crystal; symmetry; case; functional; remark; result
HfO4Zr; Pc, #7; N–Mg defect pair (N_O–Mg_Hf), polar orthorhombic phase, Hf and Zr in alternate (001) planes, charge +2, spin 1/2, on the O site with 2 Hf and 1 Zr at a mean 2.11 Å, about C1 symmetry, nucleus: Hf with 6 O at 2.06 to 2.24 Å and 1 N at 2.31 Å, 2.31 Å from the atom with the most spin; PBEsol on HSE06 geometries; -; integrated spin magnetization in the atom's Voronoi volume 0.009 electrons
monoclinic O2Zr; P21/c, #14; Y–Ta defect pair (Y_Zr–Ta_Zr), charge +1, spin 1/2, about C1 symmetry, nucleus: Zr with 7 O at 2.03 to 2.34 Å, 2.17 Å from the atom with the most spin; hybrid DFT (HSE06); the isotropic part lacks core polarization; anisotropic component (A∥ − A_iso)/2 of the ⁹¹Zr hyperfine tensor 0.62 MHz
aqueous-phase ligand substitution step [Zn(NH2OH)2(H2O)4]²⁺ + NH2OH ⇄ [Zn(NH2OH)3(H2O)3]²⁺ + H2O; -; ligand, in any protonation state: hydroxylamine; ωB97M-V/SMD//B3LYP-D4 with 12 explicit outer waters plus a DLPNO-CCSD(T) correction found without them; "the same calculation in ωB97M-V/SMD missed its lab check; the method's mean absolute error on like measurements is 2.3 log units; a structure keeps a stray imaginary mode"; log10 of the stability constant at 25 °C 1.4
a Si vacancy near the interface of Si2N2O on Si(001); -; 0.9 Å into the Si from interface 1, at a site bonded to 2 N + 2 Si; TASK; "one site in one model; one charge is only metastable; a nearby site is lower; a lower state of another sort isn't counted; includes a wider rearrangement of the stack; the carrier is trapped on other atoms nearby; its rebonding leaves an atom further out short of a bond; the same calculation in HSE06 missed its lab check"; "Et − Ev (+2/+1), Si -0.23 eV; Et − Ev (-1/-2), Si 1.07 eV"
GaN; P63mc; ordered alloy with Al on 1 of 8 Ga sites, wurtzite structure, neutral Ga7AlN8 cell of symmetry P3m1, in tension along [0001], other stresses relaxed; HSE06 on r²SCAN geometries; on a coarse k-mesh that may miss the band edges; energy gap Eg at the strain where the r2SCAN stress is largest (top of the filled states to bottom of the empty states, vanishing if the solute adds free electrons or holes) 1.94 eV
a-In2O3; -; "O atom (bonded to 3 In; 3.33 Å from the defect) at interstitial H (charge -1; as H on metal; nearest metals In at 1.9 Å, In at 2.8 Å, In at 2.8 Å, In at 3.1 Å and In at 3.5 Å)"; LAK on r²SCAN geometries; "such values missed their lab check; a learned potential made the glass; usually not the lowest form at this charge"; ¹⁷O NMR quadrupolar coupling parameter C_Q 3.95 MHz
elementary step SiH3N(CH3)2* → SiH2N(CH3)2* + H* on the Si termination of tetragonal WSi2(112) at 6.4 nm⁻² Br precoverage; -; slab area 1.24 × 10⁻¹⁴ cm² per cell; harmonic transition-state theory on optB88-vdW//rev-vdW-DF2; "the same calculation in rev-vdW-DF2 missed its lab check on clean surfaces' barriers; the layer has a lower arrangement that the search missed; the surface itself rearranges; the layer rearranges into a higher form than its reference, and a lower one may exist; DFT didn't follow the whole path; may be too fast, as any rise to the separated fragments isn't counted"; log₁₀ of the reaction probability per gas-surface collision at 300 °C, without blocking by the layer -12.4
CF4 adsorbed on bare GaAs(110); -; coverage 0.74 per nm², intact; RPBE-D3//r²SCAN+rVV10; the same calculation in r2SCAN+rVV10 missed its lab check; adsorbate binding energy Eb (more negative = stronger binding) -0.10 eV
a single Co adatom on Ta(110) with Ni in a quarter of its top layer; -; -; DFT (PBEsol); "functionals disagree on its spin; the added element's arrangement is assumed"; "dTS(ad–Ta), shortest, lowest-barrier hop 2.29 angstrom; transition-state height above the clean surface's topmost atom, for the lowest-barrier hop 1.73 angstrom; Bader charge at the saddle point of the lowest-barrier hop -0.50 e; Hirshfeld spin moment (absolute value) of the diffusing adatom at the top of the lowest hopping barrier 0.79 μ_B"
ZB InP; -; Pt substituting for In (Pt_In), charge +1, spin 1, about Cs symmetry, nucleus: In with 4 P at 2.55 to 2.59 Å, 4.18 Å from the atom with the most spin, mean of 2 alike; r²SCAN on HSE06 geometries; "the ground state is unsure; the isotropic part lacks core polarization; in a test radical the isotropic part was over 25% off the all-electron value"; "¹¹⁵In isotropic hyperfine constant 25.2 MHz; ¹¹⁵In anisotropic HF coupling A_aniso (A∥ = A_iso + 2A_aniso) 5.76 MHz"
reaction Mo(C6H6)(CO)3* → Mo(cyclo[CCHCHCHCHCH])(CO)3* + H* on Mo(110) precovered with 11.4 O per nm²; -; slab area 1.75 × 10⁻¹⁴ cm² per cell; harmonic transition-state theory on rev-vdW-DF2; "this method missed its lab check on clean surfaces' barriers; the layer has a lower arrangement that the search missed; the layer rearranges into a higher form than its reference, and a lower one may exist; any barrier to entering the layer is left out"; log₁₀ of the reaction probability per gas-surface collision at 300 °C, without blocking by the layer -5.8
theta-Al2O3; -; Si substituting for Al (Si_Al), charge 0, spin 1/2, on the Al site with 4 O at a mean 1.77 Å, about C1 symmetry, nucleus: Al with 6 O at 1.82 to 2.01 Å, 3.28 Å from the atom with the most spin; hybrid DFT (HSE06); this charge is never the stable one; "²⁷Al nuclear quadrupole coupling constant (NQCC) -5.15 MHz; electric field gradient asymmetry parameter 0.88; integrated spin magnetization in the atom's Voronoi volume 0.017 electrons; site-projected net spin of s character (PAW sphere) 0.009 electrons; atomic p spin population ρp (PAW sphere) 0.008 electrons; d-orbital spin population in the atom's PAW sphere 0.003 electrons"
Al vacancy near the interface of Si3N4 on polar Al0.25Ga0.75N surfaces; -; 5.8 Å from interface 1 toward the Al0.25Ga0.75N bulk, metal-polar (0001) Al0.25Ga0.75N/Si3N4 boundary, bonds to 4 N; hybrid DFT (HSE06); "one site in one model; this method missed its lab check"; "ε(0/-1) − E_VBM, Al0.25Ga0.75N 1.50 eV; CTL (0/-1) depth below the Al0.25Ga0.75N CBM 2.22 eV; thermodynamic charge-state transition energy (0/-1) measured from the valence band top of amorphous Si3N4 0.67 eV; CTL (0/-1) depth below the a-Si3N4 CBM 3.77 eV; ε(-1/-2) − E_VBM, Al0.25Ga0.75N 1.88 eV; CTL (-1/-2) depth below the Al0.25Ga0.75N CBM 1.84 eV"
HO2⁻ cleavage of the Si–N bond in Si(NH2)2(OH)–NH2 (Si3N4 cluster model) in aqueous solution, without O–O bond scission; -; 3 added explicit waters, c(etchant) = 1 mol/L, along the associative path; ωB97M-V/SMD//B3LYP-D4; "this method missed its lab check; the change with temperature is unreliable; ωB97M-V's Si-N barriers are far below those from measured etch rates"; "largest free energy barrier at 80 °C measured from the reactants or any preceding minimum 48.4 kJ mol⁻¹; base-10 logarithm of the per-bond Eyring rate in s⁻¹ at 80 °C and an etchant concentration of 1 mol L⁻¹ 5.7"
a single Ta adatom on W(110) under 1.5% of biaxial compression; -; -; DFT (PBEsol); the same calculation in r2SCAN+rVV10 missed its lab check on metal adatoms; atomic adsorption energy with respect to the isolated atom (negative means binding) -7.916 eV
a 5-atom Pt cluster on monolayer MoTe2; -; lowest form found, unreacted with the surface; DFT (PBEsol); "the same calculation in r2SCAN+rVV10 missed its lab check; the program warned about an electronic state"; average energy per atom needed to remove all atoms of the cluster from the surface to vacuum as free atoms 4.56 eV
Mg diffusion along the Σ17 (410)[001] symmetric tilt grain boundary in fcc Cu; -; -; DFT (PBEsol); "the same calculation in r2SCAN missed its lab check; may depend on the cell's width"; "total activation energy for diffusion along [001] 1.48 eV; activation energy in the easiest direction minus the bulk value -0.40 eV; difference between grain-boundary and bulk activation energies plus segregation energy (lowest-barrier direction) -1.43 eV"
outward diffusion of S at the Si-terminated tetragonal MoSi2(112) surface; -; 1.2 S atoms/nm², from its most stable site 2.15 to 4.3 Å deep to that up to 2.15 Å deep; RPBE on rescaled rev-vdW-DF2 geometries; "not checked against measurements; metastable, as a structure with a displaced host atom lies over 1 eV lower; the saddle leads to a state with a displaced host atom; not the effective barrier, as the route passes a lower minimum that would trap the atom"; transition-state energy relative to the initial state, excluding zero-point energy 0.93 eV
dissociation of adsorbed Si2H6 into 2 adsorbed SiH3 on the Si-terminated TaSi2(10-12) surface precovered with 9.2 Cl per nm²; -; slab area 1.53 × 10⁻¹⁴ cm² per cell; harmonic transition-state theory on r²SCAN+rVV10//rev-vdW-DF2; "the same calculation in rev-vdW-DF2 missed its lab check on clean surfaces' barriers; the layer has a lower arrangement that the search missed; the surface itself rearranges; counts from the reactant's rearranged layer; the top may be too high, as its layer is in a higher form than the reactant's; may include a further rebuilding of the surface; the layer is metastable; only an estimate, as no saddle converged"; log₁₀ of the reaction probability per gas-surface collision at 300 °C, without blocking by the layer -29.2
niobium segregated at the Ru(0001)∥O-terminated α-quartz SiO2(0001) coincidence interface; -; Γ = 1/0.82 atoms/nm², 13:4 interface supercell, twisted by 13.9°, SiO2 lattice strained -0.9% and -0.9%; DFT (PBEsol); "the same calculation in r2SCAN missed its lab check; an idealized interface, with no sites tried inside the SiO2; may depend strongly on the coverage; the fracture surfaces are metastable; the bare oxygen-rich face may have a lower form"; Rice-Wang change in work of separation per solute atom, solute on the Ru fracture surface (negative if embrittling) 1.80 eV
As dangling bond (back-bonds to one As, one Ga and one In) near Al2O3 on In0.5Ga0.5As(001) with an As-terminated surface; -; 1.4 Å into the In0.5Ga0.5As from interface 2, the lower As-terminated (001) face of In0.5Ga0.5As against Al2O3, total charge 0, reaction: among the atoms of As-H + HF, a step that breaks As-H, As-H and Al-F and forms As-F and H-H; r²SCAN+rVV10; "one path at one site in one model; a more direct path may be much lower; the end is hardly a minimum; the climb out of an intermediate well exceeds this barrier; more than one step, with one saddle converged; not checked against measurements"; activation energy of the reverse reaction 0.01 eV
single Ti atom adsorbed on the Rh(111) surface at a biaxial tensile strain of 1.5%; -; -; transition-state theory on RPBE with PBEsol's prefactor; not checked against measurements; "jump rate per path along the easiest diffusion direction at 25 °C 4.2e+07 s⁻¹; jump rate per path along the easiest diffusion direction at 100 °C 4e+08 s⁻¹; jump rate per path along the easiest diffusion direction at 250 °C 5.1e+09 s⁻¹; jump rate per path along the easiest diffusion direction at 400 °C 2.1e+10 s⁻¹"
HfSi2; Cmcm, #63; suspended (010)-oriented film, 3.16 nm in thickness,, atomic layers: 21, termination: Si on Hf (both surfaces), as-cut outer layer spacing: 2.10 Å; RPBE on rescaled r²SCAN geometries; this method missed its lab check on elements' work functions; electron work function 5.14 eV
Hf; P63/mmc, #194; C bound to a monovacancy, C coordinated by 6 Hf; PBEsol on rescaled r²SCAN geometries; "not checked against measurements; a site further from the vacancy may bind it more"; "Eb of interstitial C to the vacancy (no ZPE, Eb > 0 for attraction) -0.05 eV; vacancy trap binding energy for the carbon interstitial (attraction positive, r2SCAN ZPVE included) -0.05 eV"